DFT results

With ωB97M-V//PBE0-D3(BJ), we obtain for the gas-phase reaction MgCp2(NCMe) → MgCp2 + MeCN (NCMe: acetonitrile) (remark: not checked against measurements) a BDE at 298 K of 18.0 kJ mol⁻¹, a ΔrG (298 K, 1 bar) of -13 kJ mol⁻¹, a ΔrG (500 K, 1 bar) of -38 kJ mol⁻¹ and a ΔrG (700 K, 1 bar) of -62 kJ mol⁻¹.

Calculations on the gas-phase reaction Zr(SiMe3)4 → Zr(SiMe3)3 + SiMe3 with r²SCAN-D4//PBE0-D3(BJ) (remark: not checked against measurements) yield a BDE at 298 K of 219.7 kJ mol⁻¹.

Calculations on the gas-phase reaction Ag(hfac)(SMe2) → Ag(hfac) + Me2S (hfac: hexafluoroacetylacetonato) with r²SCAN-D4//PBE0-D3(BJ) (remark: not checked against measurements) yield a BDE at 298 K of 133.8 kJ mol⁻¹.

Calculations on the gas-phase reaction ScCp2(OEt) → ScCp2 + OEt with ωB97M-V//PBE0-D3(BJ) in PySCF (remark: not checked against measurements; unsure, as CCSD(T) disagrees) yield a BDE at 298 K of 424.4 kJ mol⁻¹.

Calculations on the gas-phase reaction SnCl3 → SnCl2 + Cl with PBE0-D3(BJ) yield a BDE at 298 K of 189.4 kJ mol⁻¹ and a ΔS of reaction at T = 298 K and p = 1 bar of 123 J/(mol K).

Calculations on the gas-phase reaction CrO → Cr + O with CCSD(T)//PBE0-D3(BJ) (remark: not checked against measurements; a large T1 diagnostic) yield a BDE at 298 K of 452.2 kJ mol⁻¹.

With CCSD(T)//PBE0-D3(BJ), we obtain for the gas-phase reaction Pb(OtBu)2 → Pb(OtBu) + OtBu (remark: not checked against measurements) a BDE at 298 K of 286.2 kJ mol⁻¹.

Calculations on the gas-phase reaction TiF4(SMe2) → TiF4 + Me2S with CCSD(T)//PBE0-D3(BJ) (remark: not checked against measurements) yield a BDE at 298 K of 54.4 kJ mol⁻¹.

Calculations on the gas-phase reaction HfEtCl3 → HfEtCl2 + Cl with PBE0-D3(BJ) (remark: not checked against measurements) yield a BDE at 298 K of 520.7 kJ mol⁻¹ and a ΔS of reaction at T = 298 K and p = 1 bar of 145 J/(mol K).

Calculations on the gas-phase reaction SiMe3(nPr) → SiMe3 + nPr with ωB97M(2)//PBE0-D3(BJ) yield a BDE at 298 K of 378.1 kJ mol⁻¹.

With ωB97M-V//PBE0-D3(BJ), we obtain for the gas-phase reaction InCl2(NEtMe) → InCl2 + NEtMe (remark: not checked against measurements) a BDE at 298 K of 233.4 kJ mol⁻¹, a ΔrG (298 K, 1 bar) of 177 kJ mol⁻¹, a ΔrG (500 K, 1 bar) of 138 kJ mol⁻¹ and a ΔrG (700 K, 1 bar) of 98 kJ mol⁻¹.

Calculations on the gas-phase reaction Ti(NMe2)4(NMe3) → Ti(NMe2)4 + NMe3 with ωB97M-V//PBE0-D3(BJ) (remark: not checked against measurements; a ligand is only loosely held) yield a BDE at 298 K of 18.3 kJ mol⁻¹, a ΔrG (298 K, 1 bar) of -26 kJ mol⁻¹, a ΔrG (500 K, 1 bar) of -59 kJ mol⁻¹ and a ΔrG (700 K, 1 bar) of -93 kJ mol⁻¹.

With ωB97M-V//PBE0-D3(BJ), we obtain for the gas-phase reaction InCl3(thf) → InCl3 + THF (thf: tetrahydrofuran) (remark: this method missed its lab check) a BDE at 298 K of 112.5 kJ mol⁻¹, a ΔrG (298 K, 1 bar) of 67 kJ mol⁻¹, a ΔrG (500 K, 1 bar) of 34 kJ mol⁻¹ and a ΔrG (700 K, 1 bar) of 1 kJ mol⁻¹.

Calculations on the gas-phase reaction TiI(NMe2)3 → TiI(NMe2)2 + NMe2 with ωB97M-V//PBE0-D3(BJ) (remark: not checked against measurements; unsure, as CCSD(T) disagrees) yield a BDE at 298 K of 316.6 kJ mol⁻¹, a ΔrG (298 K, 1 bar) of 253 kJ mol⁻¹, a ΔrG (500 K, 1 bar) of 209 kJ mol⁻¹ and a ΔrG (700 K, 1 bar) of 167 kJ mol⁻¹.

With ωB97M-V//PBE0-D3(BJ), we obtain for the gas-phase reaction WF5(hmds) → WF5 + hmds (hmds: bis(trimethylsilyl)amido) (remark: not checked against measurements; unsure, as CCSD(T) disagrees) a BDE at 298 K of 340.5 kJ mol⁻¹, a ΔrG (298 K, 1 bar) of 266 kJ mol⁻¹, a ΔrG (500 K, 1 bar) of 216 kJ mol⁻¹ and a ΔrG (700 K, 1 bar) of 167 kJ mol⁻¹.

Calculations on the gas-phase reaction Si(nBu)(NMe2)3 → Si(NMe2)3 + nBu with ωB97M-V//PBE0-D3(BJ) yield a BDE at 298 K of 382.7 kJ mol⁻¹, a ΔrG (298 K, 1 bar) of 317 kJ mol⁻¹, a ΔrG (500 K, 1 bar) of 270 kJ mol⁻¹ and a ΔrG (700 K, 1 bar) of 225 kJ mol⁻¹.